Calculated properties

| crystal | system | functional | remark | result |
|---|---|---|---|---|
| non-crystalline InGaZnO₄ formed by cooling at 3 kelvin per picosecond | Zn atom (neighbours O at 1.89, 1.98 and 2.00 Å; nearest metal Ga at 2.78 Å; 2.04 Å from the defect) at an O vacancy (charge +1; the missing O was bonded to 1 Ga and 2 Zn; nearest metals Ga at 1.5 Å, Zn at 2.0 Å, Zn at 2.0 Å, Ga at 2.9 Å and Ga at 3.0 Å) | r²SCAN | a learned potential made the glass; this form is never the stable one in HSE06 | s-channel spin population in the atom's projector augmented-wave sphere 0.018 electrons; atomic p spin population (PAW sphere) 0.028 electrons; d spin density integrated over the atom's PAW sphere 0.016 electrons |
| In-Ga-Zn oxide (amorphous, 3:1:1 metal atomic ratio) | Zn atom (neighbours O at 1.90, 1.92, 2.07 and 2.11 Å; nearest metal In at 3.08 Å; 4.74 Å from the defect) at an O vacancy holding two H (charge +1; as two H on metals; the missing O was bonded to 1 In and 3 Zn; nearest metals Zn at 2.0 Å, Zn at 2.1 Å, In at 2.2 Å, Zn at 2.8 Å and Zn at 3.3 Å) | HSE06 on r2SCAN geometries | a learned potential made the glass; the structure isn't a minimum in HSE06; this form is never the stable one in HSE06 | s-channel spin population in the atom's projector augmented-wave sphere -0.001 electrons; atomic p spin population (PAW sphere) 0.002 electrons; d spin density integrated over the atom's PAW sphere 0.005 electrons |
| non-crystalline In-Zn oxide of metal composition In:Zn = 1:5 | H atom (neighbours Zn at 1.67 Å (which has 3 O), Zn at 1.68 Å (3 O); nearest O at 2.27 and 2.49 Å) at interstitial H (charge 0; as H on metal; nearest metals Zn at 1.7 Å, Zn at 1.7 Å, In at 2.8 Å, Zn at 3.0 Å and In at 3.0 Å) | LAK on r2SCAN geometries | a learned potential made the glass; the structure isn't a minimum in HSE06; this form is never the stable one in HSE06 | s-channel spin population in the atom's projector augmented-wave sphere 0.061 electrons |
| In-Ga-Zn oxide (amorphous, 1:3:6 metal atomic ratio) | Zn atom (neighbours O at 1.91, 1.92, 2.06 and 2.29 Å; nearest metal Ga at 2.95 Å; 4.7 Å from the defect) at an O vacancy (charge +1; the missing O was bonded to 1 Ga and 3 Zn; nearest metals Ga at 1.8 Å, Zn at 1.9 Å, Zn at 2.3 Å, Zn at 2.7 Å and Zn at 3.0 Å) | LAK on r2SCAN geometries | a learned potential made the glass; this form is never the stable one in HSE06 | s-channel spin population in the atom's projector augmented-wave sphere 0.003 electrons; atomic p spin population (PAW sphere) 0.002 electrons; d spin density integrated over the atom's PAW sphere 0.001 electrons |
| In-Ga-Zn oxide (amorphous, 1:1:2 metal atomic ratio) | O atom (neighbours Ga at 1.86 Å (which has 4 O), In at 2.10 Å (5 O), In at 2.11 Å (4 O); 3.51 Å from the defect) at an O vacancy (charge +1; the missing O was bonded to 1 In, 1 Ga and 2 Zn; nearest metals Zn at 1.8 Å, In at 2.0 Å, Zn at 2.3 Å, Ga at 2.5 Å and Zn at 3.2 Å) | r²SCAN | a learned potential made the glass; it may ionize in a larger cell; this form is never the stable one in HSE06 | s-channel spin population in the atom's projector augmented-wave sphere 0.007 electrons; atomic p spin population (PAW sphere) 0.042 electrons |
| non-crystalline Ga-Zn oxide of metal composition Ga:Zn = 5:1 | H atom (neighbours Ga at 1.58 Å (which has 3 O), Ga at 1.77 Å (4 O); nearest O at 2.30 and 2.46 Å) at an O vacancy holding two H (charge +1; as unbonded H and H on metal; the missing O was bonded to 3 Ga; nearest metals Ga at 1.7 Å, Ga at 2.1 Å, Ga at 2.5 Å, Ga at 3.0 Å and Ga at 3.4 Å) | LAK on r2SCAN geometries | a learned potential made the glass; this form is never the stable one in HSE06 | s-channel spin population in the atom's projector augmented-wave sphere 0.001 electrons |
| In-Ga-Zn oxide (amorphous, 3:1:2 metal atomic ratio) | Zn atom (neighbours O at 1.92, 1.95, 2.07 and 2.12 Å; H at 1.79 Å; nearest metal In at 3.12 Å; 1.79 Å from the defect) at interstitial H (charge 0; as H on metal; nearest metals Zn at 1.7 Å, Zn at 1.8 Å, Zn at 3.0 Å, In at 3.6 Å and In at 3.7 Å) | LAK on r2SCAN geometries | a learned potential made the glass; the structure isn't a minimum in HSE06; this form is never the stable one in HSE06 | s-channel spin population in the atom's projector augmented-wave sphere -0.015 electrons; atomic p spin population (PAW sphere) -0.010 electrons; d spin density integrated over the atom's PAW sphere 0.112 electrons |
| In-Ga-Zn oxide (amorphous, 2:1:2 metal atomic ratio) | In atom (neighbours O at 2.05, 2.13, 2.17, 2.17 and 2.33 Å; nearest metal Ga at 2.99 Å; 4.63 Å from the defect) at an O vacancy holding one H (charge 0; as H on metal; the missing O was bonded to 3 In and 1 Ga; nearest metals Ga at 1.8 Å, In at 2.4 Å, In at 2.5 Å, In at 2.6 Å and Ga at 3.4 Å) | LAK on r2SCAN geometries | a learned potential made the glass; it may ionize in a larger cell; this form is never the stable one in HSE06 | s-channel spin population in the atom's projector augmented-wave sphere 0.005 electrons; atomic p spin population (PAW sphere) 0.000 electrons; d spin density integrated over the atom's PAW sphere 0.000 electrons |
| amorphous In-Ga-Zn oxide (In:Ga:Zn = 4:1:1) | In atom (neighbours O at 2.12, 2.15, 2.17, 2.26 and 2.30 Å; nearest metal Ga at 3.23 Å; 1.9 Å from the defect) at an O vacancy holding one H (charge 0; as H on metal; the missing O was bonded to 3 In and 1 Zn; nearest metals In at 1.9 Å, Ga at 1.9 Å, In at 2.5 Å, In at 3.0 Å and Zn at 3.0 Å) | LAK on r2SCAN geometries | a learned potential made the glass; the structure isn't a minimum in HSE06; it may ionize in a larger cell; this form is never the stable one in HSE06 | s-channel spin population in the atom's projector augmented-wave sphere 0.041 electrons; atomic p spin population (PAW sphere) 0.044 electrons; d spin density integrated over the atom's PAW sphere 0.010 electrons |
| non-crystalline Ga-Zn oxide of metal composition Ga:Zn = 2:1 | Ga atom (neighbours O at 1.81, 1.87 and 1.93 Å; nearest metal Zn at 3.01 Å; 1.92 Å from the defect) with the most spin in its sphere at an O vacancy (charge +1; the missing O was bonded to 2 Ga and 1 Zn; nearest metals Zn at 1.9 Å, Ga at 1.9 Å, Ga at 2.5 Å, Ga at 3.1 Å and Ga at 3.2 Å) | LAK on r2SCAN geometries | a learned potential made the glass; this form is never the stable one in HSE06 | s-channel spin population in the atom's projector augmented-wave sphere 0.092 electrons; atomic p spin population (PAW sphere) 0.089 electrons; d spin density integrated over the atom's PAW sphere 0.006 electrons |
| amorphous In-Ga-Zn oxide (In:Ga:Zn = 1:2:1) | Zn atom (neighbours O at 1.99, 2.02, 2.07, 2.10 and 2.21 Å; nearest metal Ga at 2.88 Å; 4.77 Å from the defect) at an O vacancy (charge +1; the missing O was bonded to 1 In, 1 Ga and 1 Zn; nearest metals Ga at 1.9 Å, Zn at 2.0 Å, In at 2.9 Å, Ga at 3.1 Å and Ga at 3.2 Å) | LAK on r2SCAN geometries | a learned potential made the glass; this form is never the stable one in HSE06 | s-channel spin population in the atom's projector augmented-wave sphere 0.002 electrons; atomic p spin population (PAW sphere) 0.002 electrons; d spin density integrated over the atom's PAW sphere 0.002 electrons |
| non-crystalline In-Ga oxide of metal composition In:Ga = 1:1 | O atom (neighbours Ga at 1.93 Å (which has 4 O), Ga at 1.98 Å (5 O), In at 2.26 Å (5 O), In at 2.39 Å (4 O); 4.22 Å from the defect) at an O vacancy holding one H (charge 0; as H on metal; the missing O was bonded to 2 In and 1 Ga; nearest metals Ga at 1.8 Å, In at 2.3 Å, In at 2.6 Å, In at 3.7 Å and In at 3.7 Å) | LAK on r2SCAN geometries | a learned potential made the glass; it may ionize in a larger cell; this form is never the stable one in HSE06 | s-channel spin population in the atom's projector augmented-wave sphere 0.011 electrons; atomic p spin population (PAW sphere) 0.053 electrons |
| non-crystalline Ga-Zn oxide of metal composition Ga:Zn = 1:1 | Ga atom (neighbours O at 1.81, 1.87 and 1.92 Å; nearest metal Zn at 2.79 Å; 2.84 Å from the defect) with the most spin in its sphere at an O vacancy holding one H (charge 0; as H on metal; the missing O was bonded to 2 Ga and 1 Zn; nearest metals Zn at 1.8 Å, Ga at 1.9 Å, Zn at 2.5 Å, Ga at 2.8 Å and Ga at 3.3 Å) | LAK on r2SCAN geometries | a learned potential made the glass; this form is never the stable one in HSE06 | s-channel spin population in the atom's projector augmented-wave sphere 0.140 electrons; atomic p spin population (PAW sphere) 0.119 electrons; d spin density integrated over the atom's PAW sphere 0.002 electrons |
| In-Ga-Zn oxide (amorphous, 1:4:1 metal atomic ratio) | O atom (neighbours Ga at 1.87 Å (which has 4 O), Zn at 1.92 Å (3 O), Ga at 2.08 Å (5 O), Zn at 2.36 Å (4 O); 3.15 Å from the defect) at an O vacancy holding one H (charge 0; as H on metal; the missing O was bonded to 2 Ga and 1 Zn; nearest metals Ga at 1.7 Å, Ga at 2.0 Å, Zn at 2.2 Å, Ga at 3.3 Å and Ga at 3.3 Å) | r²SCAN | a learned potential made the glass; it may ionize in a larger cell; this form is never the stable one in HSE06 | s-channel spin population in the atom's projector augmented-wave sphere 0.008 electrons; atomic p spin population (PAW sphere) 0.040 electrons |
| non-crystalline In-Ga oxide of metal composition In:Ga = 1:5 | Ga atom (neighbours O at 1.83, 1.84, 1.88 and 1.94 Å; nearest metal Ga at 2.80 Å; 2.63 Å from the defect) at interstitial H (charge 0; as H on metal; nearest metals Ga at 2.1 Å, Ga at 2.1 Å, Ga at 2.6 Å, Ga at 3.0 Å and Ga at 3.1 Å) | HSE06 on r2SCAN geometries | a learned potential made the glass; this form is never the stable one in HSE06 | s-channel spin population in the atom's projector augmented-wave sphere -0.002 electrons; atomic p spin population (PAW sphere) -0.003 electrons; d spin density integrated over the atom's PAW sphere 0.000 electrons |
| non-crystalline Ga-Zn oxide of metal composition Ga:Zn = 1:5 | Zn atom (neighbours O at 1.89, 1.97 and 2.01 Å; nearest metal Zn at 2.58 Å; 2.1 Å from the defect) at an O vacancy (charge +1; the missing O was bonded to 4 Zn; nearest metals Zn at 1.6 Å, Zn at 2.1 Å, Zn at 2.7 Å, Zn at 2.7 Å and Ga at 3.2 Å) | r²SCAN | a learned potential made the glass; this form is never the stable one in HSE06 | s-channel spin population in the atom's projector augmented-wave sphere 0.053 electrons; atomic p spin population (PAW sphere) 0.061 electrons; d spin density integrated over the atom's PAW sphere 0.006 electrons |